Within transition-state theory on r2SCAN+rVV10, the reaction CCTBA → C12H9Co2O6* + H* (by C-H scission; CCTBA = dicobalt hexacarbonyl tert-butylacetylene) at a full inhibitor layer of aniline (bound by aniline → C6H6N* + ½ H2; 1.9 per nm²), less one molecule per cell, on bare (0001) face of ruthenium (1.57 nm² cell, gas at 10 Pa) (remark: not checked against measurements; with estimated vibrations) is found to have a log10 of the net rate per site in s⁻¹, ignoring competing reactions (150 °C) of 4.1, a log10 of the net rate per site in s⁻¹, ignoring competing reactions (250 °C) of 4.1 and a log10 of the net rate per site in s⁻¹, ignoring competing reactions (350 °C) of 4.0.

The reaction Cl* + Hf(MeCp)2Me(OMe) → Me* + Hf(MeCp)2Cl(OMe) (Hf(MeCp)2Me(OMe) = methoxo(methyl)bis(methylcyclopentadienyl)hafnium) on chlorinated monoclinic HfO2(-111), with 2.3 terminal Cl and 6.9 bridging Cl per nm² (1.31 nm² cell, gas at 10 Pa) was studied in transition-state theory on ωB97M-V//r2SCAN+rVV10 (remark: r2SCAN+rVV10 missed its lab check on sticking probabilities; includes the strain of a crowded layer), where its log10 of the net rate per site in s⁻¹, ignoring competing reactions (150 °C) equals -14.5, its log10 of the net rate per site in s⁻¹, ignoring competing reactions (250 °C) equals -12.5, its log10 of the net rate per site in s⁻¹, ignoring competing reactions (350 °C) equals -11.1 and its log10 of the net rate per site in s⁻¹, ignoring competing reactions (450 °C) equals -10.2.